First-principles data

DFT (r2SCAN) gives Y₃Se₂ [R3̄m] (on the lattice of In3Se2) a density of states N(E) averaged over approximately E_F ± 0.2 eV of 0.828 states/eV per atom.
DFT (LDA) gives RuCu₈ [I4/mmm] a density of states N(E) averaged over approximately E_F ± 0.2 eV of 0.654 states/eV per atom.
hybrid DFT (HSE06) predicts that PtCo2Pd [P3m1] has a density of states N(E) averaged over approximately E_F ± 0.2 eV of 0.464 states/eV per atom, a spin polarisation near the Fermi level of -44.37 % and a largest on-site spin moment of 2.275 μB.
MS-B86bl predicts that CuPdAsO [P4/nmm] (+1.5% biaxial strain in the (001) plane, other dimensions held) has a density of states N(E) averaged over approximately E_F ± 0.2 eV of 0.541 states/eV per atom.
DFT (LDA) gives V2CrRuN4 [P3m1] a density of states N(E) averaged over approximately E_F ± 0.2 eV of 0.622 states/eV per atom.
DFT (LDA) gives LaAlSe3 [Pm-3m] a density of states N(E) averaged over approximately E_F ± 0.2 eV of 0.200 states/eV per atom.
DFT (PBEsol) predicts that Ga₅N₃As₂ [R3m] (on the lattice of Ga5N3P2) has a density of states N(E) averaged over approximately E_F ± 0.2 eV of 0.116 states/eV per atom.
DFT (LDA) predicts that TaS2 [R-3m] (at 0.5 GPa) has a density of states N(E) averaged over approximately E_F ± 0.2 eV of 0.533 states/eV per atom.
hybrid DFT (HSE06) gives CrV₂Ti [Fm3̄m] a density of states N(E) averaged over approximately E_F ± 0.2 eV of 1.289 states/eV per atom and an avg. Fermi velocity v_F of 4.159 10⁵ m/s.
SCAN+rVV10 predicts that PdNbTa [P4/nmm] (-3% biaxial strain in the (001) plane) has a density of states N(E) averaged over approximately E_F ± 0.2 eV of 0.682 states/eV per atom.
DFT (r2SCAN) predicts that NbNaCs₂OF₅ [I4mm] (-1% uniaxial strain along [110]) has a density of states N(E) averaged over approximately E_F ± 0.2 eV of 0.547 states/eV per atom, an E(ε) − E(0) of 0.327 meV/atom and a stress along the uniaxial loading direction (positive for tension) of -0.482 GPa.
TPSS gives ordered Hf₀.₅Ti₀.₅VN₂ [Pmm2] (+0.8% uniaxial strain along [001]) a density of states N(E) averaged over approximately E_F ± 0.2 eV of 0.606 states/eV per atom.
DFT (r2SCAN) gives ZrTaSnSe6 [Cm] a density of states N(E) averaged over approximately E_F ± 0.2 eV of 0.238 states/eV per atom.
optB86b-vdW gives In₃VTi₄ [I4/mmm] (+3% uniaxial strain along [100]) a density of states N(E) averaged over approximately E_F ± 0.2 eV of 0.667 states/eV per atom.
DFT (PBEsol) predicts that Heusler MnCo2Si [Fm-3m] has a density of states N(E) averaged over approximately E_F ± 0.2 eV of 0.297 states/eV per atom, an avg. Fermi velocity v_F of 5.254 10⁵ m/s, a spin polarisation near the Fermi level of 98.42 % and a largest on-site spin moment of 2.838 μB. Experiment gives MnCo2Si (Fm-3m) an ordered moment of 3.57 μB (Heusler, for Mn).
AM05 predicts that Rh7Cd [Fm-3m] has a density of states N(E) averaged over approximately E_F ± 0.2 eV of 1.216 states/eV per atom.
DFT (LDA) predicts that 1T'-TaTe2 [C2/m] has a density of states N(E) averaged over approximately E_F ± 0.2 eV of 0.391 states/eV per atom.
WC predicts that ZrCoCu4 [F-43m] has a density of states N(E) averaged over approximately E_F ± 0.2 eV of 0.823 states/eV per atom, a spin polarisation near the Fermi level of -33.31 % and a largest on-site spin moment of 0.754 μB.
MS2 gives SnCd₃S₂Se₂ [Pmm2] (on the lattice of Pb3SnS2Se2) a density of states N(E) averaged over approximately E_F ± 0.2 eV of 0.086 states/eV per atom.
PBEsol+SOC gives ZnNiRhMn [Pmmm] a density of states N(E) averaged over approximately E_F ± 0.2 eV of 0.468 states/eV per atom, a largest on-site spin moment of 3.393 μB and a maximum absolute m_orb over all atomic sites of 0.022 μB.
HSE03 gives Rh₄MnTi₅ [P4/mmm] a density of states N(E) averaged over approximately E_F ± 0.2 eV of 0.431 states/eV per atom.
DFT (LDA) predicts that GaOs₆Mn [P6̄m2] (on the lattice of MnNi6Ga) has a density of states N(E) averaged over approximately E_F ± 0.2 eV of 0.741 states/eV per atom.
hybrid DFT (HSE06) predicts that Cr₂Ti₂HfN₅ [R3m] (+2.4% biaxial strain in the (0001) plane) has a density of states N(E) averaged over approximately E_F ± 0.2 eV of 0.158 states/eV per atom, a spin polarisation near the Fermi level of -20.62 %, a largest on-site spin moment of 2.614 μB, an E(ε) − E(0) of 19.87 meV/atom and a mean in-plane stress σ_∥ (positive = tensile) of 13.26 GPa.
SOGGA predicts that TaMoNiAl [F-43m] (+1.5% uniaxial strain along [001], other dimensions held) has a density of states N(E) averaged over approximately E_F ± 0.2 eV of 0.514 states/eV per atom, an avg. Fermi velocity v_F of 2.316 10⁵ m/s, an E(ε) − E(0) of 2.684 meV/atom and a stress along the uniaxial loading direction (positive for tension) of 4.184 GPa.